Computed values

Formula; Symmetry; System; Method; Remark; Result
wolframite-type ScTaO4; P2/c; -; G0W0 with spin-orbit coupling; -; computed energy gap 6.35 eV
zinc blende beryllium polonide; -; temperature: 300, grain: 20, mass of: Po, mass: 127.6; Boltzmann equation in r2SCAN, with Po's mass set to 127.6; -; "relative coherence contribution to the lattice thermal conductivity at 300 K (BTE, r2SCAN, one element's mass changed) 0.16 %; four-phonon contribution to the total scattering rate of heat-carrying phonons at 300 K with one element's mass modified (BTE, r2SCAN) 25.2 %; phonon mean free path at 50% cumulative lattice thermal conductivity at 300 K (BTE, r2SCAN, one element's mass changed) 252.2 nm; BTE-calculated LTC along the a axis at 300 K using r2SCAN with one element assigned a different mass 94.15 W/m·K; κL along b at 300 K (r2SCAN, phonon BTE, modified mass for one element) 94.15 W/m·K; c-axis lattice thermal conductivity at 300 K from the Boltzmann transport equation in r2SCAN with the atomic mass of one element altered 94.15 W/m·K"
Cs2HfS3; Cmcm; -; r2SCAN+rVV10; -; "lattice contribution to the thermal conductivity at 300 K, maximized over direction (Boltzmann equation, r2SCAN functional) 1.24 W/m·K; κL enhancement of the isotopically pure crystal over natural abundance at 300 K in r2SCAN with van der Waals interactions 1.47 %"
Ba2Mn2P2O; No. 194; -; r2SCAN+rVV10; -; volume per atom 22.5 Å^3/atom
Ca4MnO5; No. 166; temperature: 300, grain: 50; r2SCAN; -; "r2SCAN BTE 4ph share of heat-carrying phonon scattering at T = 300 K 20.1 %; mean free path above which phonons carry half of the heat at 300 K (Boltzmann transport, r²SCAN) 5.7 nm; r2SCAN lattice thermal conductivity for 50 nm grains normalized to the bulk value at 300 K 81.3 %"
RbBiTe2; No. 166; -; HSE06; -; computed energy gap 1.60 eV
Sc2TiO5; No. 36; -; r2SCAN+rVV10; -; net magnetic moment μ 0.00 μB/atom
LaIrSn; P-62m; -; r2SCAN; -; "⟨ε2^inter⟩ (λ = 800–2500 nm) 22.0; average C_abs/V of a small sphere in water (λ = 700–1350 nm) 5.5 μm² per μm³; average C_abs/V of a small sphere in water (λ = 400–700 nm) 11.2 μm² per μm³"
TmTaB4; No. 191; -; r2SCAN; -; "middle principal plasma frequency normalised by the highest 1; solar absorptivity of a planar surface 45 %; visible light transmittance of a film 200 nm thick 0.00 %; plasmonic figure of merit −ε′/ε″ at 555 nm 0.00; 555 nm reflectivity 52 %; polarization contrast in reflectance at 555 nm 2 points"
BiCu3Se4; No. 121; -; Boltzmann equation in r2SCAN+rVV10; -; "off-diagonal fraction κOD/κL at 300 K (BTE, r2SCAN) 5.00 %; mean fractional phonon linewidth at T = 300 K from r²SCAN Boltzmann transport calculations 2.70 %"
Sc2Au2Sn; No. 127; -; r2SCAN, for the best-conducting or the mean polarisation; above a zero of ε1 at 4.73 eV that is too damped to count; Epl of the lowest plasmon mode (best-conducting or average polarization) 12.54 eV
NbW4; No. 12; -; r2SCAN, for the best-conducting or the mean polarisation; above a zero of ε1 at 2.16 eV that is too damped to count; Epl of the lowest plasmon mode (best-conducting or average polarization) 15.44 eV
LiBa2Sn6; No. 164; -; PBEsol; -; bulk modulus B 37 GPa
LaCF; No. 12; -; r2SCAN; -; bulk modulus B 90 GPa
Sc2Se3 (scandium sesquiselenide); No. 70; -; Boltzmann equation in the hybrid HSE06; -; "off-diagonal share of the lattice thermal conductivity at 300 K in an HSE06 BTE calculation 6.19 %; lattice thermal conductivity anisotropy κ_max/κ_min at 300 K (HSE06) 1.1; κL along the lowest-κL direction (HSE06, 300 K) 3.82 W/m·K; HSE06 average phonon linewidth-to-frequency ratio at 300 K 1.4 %; direction-averaged lattice thermal conductivity κ_lat at 300 K from the HSE06 phonon BTE 4.02 W/m·K"
tavorite vanadium fluorophosphate; -; -; Boltzmann equation in the hybrid HSE06; without scattering by spins; "max-to-min anisotropy ratio of the phonon thermal conductivity at 300 K from HSE06 BTE calculations 2.41; LTC in the most thermally resistive direction at 300 K from the phonon Boltzmann equation at the HSE06 level 5.25 W/m·K; orientation-averaged phonon thermal conductivity at 300 K calculated with the HSE06 hybrid functional 9.15 W/m·K"